Simulation summary

At the LDA level, untwisted (0°) bilayer InSe under in-plane interlayer translation from AbbA BccB to AbbA CaaC (at +2% biaxial strain, sites lettered from the bottom, anions in capitals) (remark: the same calculation in r2SCAN+rVV10 missed its lab check) shows a width of a shear domain wall (Frenkel-Kontorova model) of 3.02 nm.